Simulation summary

Formula; Case; Method; Remark; Result
amorphous SiO2 with 4.1 OH/nm²; "reaction [C6H5O]* + Ru(EtCp)2 → EtCp* + [C6H5O]Ru(EtCp) (Ru(EtCp)2 = bis(ethylcyclopentadienyl)ruthenium) at a full inhibitor layer of phenol (bound by phenol + OH* → C6H5O* + H2O; 4.1 per nm²), less one molecule per cell,, lateral cell area 1.45 nm², under 10 Pa of gas"; transition-state theory on r2SCAN+rVV10; "not checked against measurements; from a constrained structure, not a true saddle; one patch of a glass that a learned potential made; the slab has a lower form; with estimated vibrations"; "Arrhenius activation energy referenced to the adsorbed state at 250 °C 4.65 eV; log10 of the prefactor of the reaction from the adsorbed state in s⁻¹ at 250 °C 11.1; log10 of the first-order rate constant for reaction of the adsorbed species, in s⁻¹, at 250 °C -33.7; log10 of the reactive uptake coefficient at 250 °C -44.3"
pristine TiN(100); "reaction C2H5S* → C2H4 + S* + H* at a full inhibitor layer of diethyl sulfide (bound by Et2S → C2H5S* + C2H5*; 2.2 per nm²), 1.78 nm² surface unit cell"; transition-state theory on rev-vdW-DF2//r2SCAN+rVV10; "r2SCAN+rVV10 missed its lab check on layers' densities and losses; with estimated vibrations"; "Arrhenius E_a of the forward reaction at 250 °C 1.86 eV; log10 of the first-order rate constant of the forward reaction in s⁻¹ at 250 °C -4.3; base-10 logarithm of the reverse rate coefficient in s⁻¹ at 250 °C 9.3; activation energy from the local Arrhenius slope for gaseous product desorption at 250 °C 0.32 eV; log10 of the desorption rate constant of the gaseous product in s⁻¹ at 250 °C 12.5"
clean CoSi2(111) surface with Si-Co-Si trilayer termination; "reaction MoCl5 → MoCl4* + Cl* at a full inhibitor layer of butanethiol (bound by BuSH → C4H9S* + H*; 3.6 per nm²), 1.10 nm² surface unit cell"; optB88-vdW//r2SCAN+rVV10; "not checked against measurements; from a constrained structure, not a true saddle"; "apparent activation energy relative to the separated reactants -1.50 eV; ΔE_TS = E_TS(with inhibitor) − E_TS(without inhibitor), best site on each surface 0.79 eV"
Cl-terminated monoclinic HfO2(-111) (2.3 terminal and 6.9 bridging Cl nm⁻²); tetrakis(ethylmethylamido)hafnium adsorbed, 1.31 nm² surface unit cell; transition-state theory on rev-vdW-DF2//r2SCAN+rVV10; "not checked against measurements; includes the strain of a crowded layer"; lg(k_des/s⁻¹), molecular desorption, T = 150 °C 11.8
amorphous InGaZnO4 with 6.9 OH/nm²; "bis(ethylcyclopentadienyl)ruthenium adsorbed on a full inhibitor layer of aniline (bound by aniline + OH* → C6H6N* + H2O; 4.3 per nm²), less one molecule per cell,, lateral cell area 1.16 nm², under 10 Pa of gas"; transition-state theory on HSE06-D3(BJ)//r2SCAN+rVV10; "not checked against measurements; crowded by its periodic images; one patch of a glass that a learned potential made; the slab has a lower form; with estimated vibrations"; log10 θ_eq of the intact molecule at 250 °C, neglecting reactions -6.0
bare ruthenium(0001); "reaction HfCl4 → HfCl3* + Cl* at a full inhibitor layer of (dimethylamino)dimethyl(octyl)silane (bound by SiMe2(nOct)(NMe2) → SiC12H28N* + ½ H2; 1.9 per nm²), less one molecule per cell,, 1.57 nm² surface unit cell"; r2SCAN+rVV10; "not checked against measurements; the inhibitors move aside, over an unknown barrier; the reference layer relaxed to a lower form"; energy change of reaction from isolated reactants to adsorbed products -2.83 eV
bare tungsten(110); "reaction C9H13O3Si* + H2O → SiPh(OMe)3 + OH* at a full inhibitor layer of trimethoxy(phenyl)silane (bound by SiPh(OMe)3 → SiC9H13O3* + ½ H2; 1.3 per nm²), lateral cell area 1.48 nm², under 10 Pa of gas"; transition-state theory on r2SCAN+rVV10; "this method missed its lab check on layers' densities and losses; some of the layer's molecules broke further as it was packed"; "activation energy from the local Arrhenius slope for gaseous product desorption at 250 °C 3.73 eV; log10 of the frequency factor for desorption of the gaseous product in s⁻¹ at 250 °C 22.4; log10 of the desorption rate constant of the gaseous product in s⁻¹ at 250 °C -13.5"
amorphous WO3 with 4.1 OH per nm² (a model of tungsten's native oxide); reaction O-H* + Mo(MeCp)(CO)2(NO) → O-Mo(CO)2(NO)* + MeCpH (Mo(MeCp)(CO)2(NO) = dicarbonyl(methylcyclopentadienyl)(nitrosyl)molybdenum), 1.46 nm² cell, gas at 10 Pa; transition-state theory on r2SCAN+rVV10; "not checked against measurements; one patch of a glass that a learned potential made"; "activation energy from the local Arrhenius slope for gaseous product desorption at 250 °C 0.54 eV; log10 of the frequency factor for desorption of the gaseous product in s⁻¹ at 250 °C 17.9; log10 of the desorption rate constant of the gaseous product in s⁻¹ at 250 °C 12.7"